Computed values

When HgNa₂Se₂ [I4/mmm, no. 139] (biaxially strained by +1.6% in the (001) plane) is calculated with HSE, the calculated lowest direct bandgap is 2.399 eV.

We ran HSE on ordered NaCaAs₀.₇₅P₀.₂₅ [P4̄3m, no. 215] and found that its calculated energy band gap is 2.34 eV.

When PdPtBr6 [R-3] is calculated with r²SCAN (remark: without LO-TO splitting), the highest optical phonon frequency at Γ is 201 cm⁻¹.

We ran MACE-MPA-0 (machine-learned potential) on NbB₃ [R3̄m, no. 166] and found that its lowest optical-branch frequency at the BZ center (negative for an imaginary mode) is 172.9 cm⁻¹.

When ordered Mg₀.₂₅Cd₀.₇₅Te [Pmm2, no. 25] is calculated with PET-MAD-S 1.6 (machine-learned potential), the Tr(κL)/3 at 300 K is 4.622 W/mK and the average κL at 300 K (isotopically pure) is 4.697 W/mK.

We ran PBEsol+SOC on Pt2NiGa [P4/mmm] and found that its electronic DOS in a window of about ±0.2 eV centered on the Fermi energy is 0.886 states/eV per atom and its maximum site-projected spin moment is 0.025 μB.

When ordered Zr₀.₂₅Ti₀.₇₅C [I4/mmm, no. 139] is calculated with GAM, the V/N is 10.8 Å3/atom.

We ran MACE-MPA-0 (machine-learned potential) on SrCdS2O8 [P-3m1] and found that its stiffness matrix element C44 is 20.77 GPa, its Poisson's ratio νH in the Hill approximation is 0.351, its polycrystalline longitudinal sound velocity is 4.740 km s⁻¹, its aggregate shear-wave velocity VS is 2.268 km s⁻¹ and its Debye temperature from elastic wave velocities is 307.2 K.

We ran r2SCAN+D3(BJ) on ScBiSbInO₆ [R3, no. 146] (external pressure of 2 GPa) and found that its lowest optical-branch frequency at the BZ center (negative for an imaginary mode) is 85.55 cm⁻¹, its average high-frequency dielectric constant is 5.028, its isotropically averaged refractive index n(λ → ∞) is 2.242 and its optical anisotropy Δn (ne − no) is -0.101.

When GaPt₈ [I4/mmm, no. 139] is calculated with r²SCAN, the lowest optical-branch frequency at the BZ center (negative for an imaginary mode) is 80.06 cm⁻¹.

We ran PET-OMat-S (machine-learned potential) on GaSb [R3̄m, no. 166] and found that its V/N is 30.4 Å3/atom.

When Tl₃TeCl [C2/m, no. 12] is calculated with r2SCAN+rVV10, the lowest optical-branch frequency at the BZ center (negative for an imaginary mode) is 14.05 cm⁻¹.